Simulation summary

Formula & Symmetry & System & Functional & Result \\
\hline
TiMo$_2$Al$_2$(100) & P4/mbm & film 13.5 angstroms in thickness & HSE & work function 4.16 eV \\
CaPdO3 & P6322 & - & HSE & calculated widest gap near the Fermi level 3.314 eV; calculated gap between filled and empty levels 3.314 eV \\
FrNaH$_2$(100) & P4/nmm & film 13.5 angstroms in thickness & HISS & calculated smallest direct gap 3.688 eV \\
Rb$_2$PdSSe & Cmc2$_1$ & - & HSE & formation energy -1.01 eV/atom \\
In$_7$GaSe$_4$S$_4$ & P1 & - & M06-HF & calculated widest gap near the Fermi level 5.656 eV; calculated gap between filled and empty levels 5.656 eV \\
PdTe2 & P-3m1 & B substituting for Te, 1 in 18 & PET-OMAD-S (machine-learned potential) & substitution energy 2.72 eV \\
BaYCo$_4$P$_4$(101) & P4/mmm & film 14.1 angstroms in thickness & GGA-PBEsol & density of states within about 0.2 eV of the Fermi level 0.623 states/eV per atom \\
LaRhCoAs$_2$ & P4/nmm & - & GGA-PBEsol & density of states within about 0.4 eV of the Fermi level 0.546 states/eV per atom; shear modulus (Hill average) 76.98 GPa; Young's modulus (Hill average) 197.3 GPa; elastic constant C11 239.5 GPa; elastic constant C12 90.97 GPa; elastic constant C13 113.7 GPa \\
V$_7$Rh & Im-3m & iridium replacing rhodium, 1 out of 4 & GGA-PBEsol & density of states within about 0.4 eV of the Fermi level 1.202 states/eV per atom \\
Sc$_2$Ni$_6$Si(110) & C2/m & film 8.6 angstroms in thickness & r2SCAN+rVV10 & surface energy 2.50 J/m2 \\
Nb$_3$Au$_2$ & - & (110)-oriented slab, approximately 10 Å thick, with Ti on the outermost Nb sites & HSE & calculated band gap 0.00 eV \\
Ni7Cu5 & Pmm2 & - & r²SCAN & density of states within about 0.4 eV of the Fermi level 0.880 states/eV per atom; spin polarisation near the Fermi level -62.21 %; largest spin moment on one atom 0.690 μB \\